- WFe2Be3 in P6/mmm: PBEsol shear modulus 132 GPa, Young's modulus 331 GPa
- Ba$_{7}$Ga$_{3}$ in P6$_{3}$mc, (0001) face: r2SCAN+rVV10 surface energy 0.43 J/m²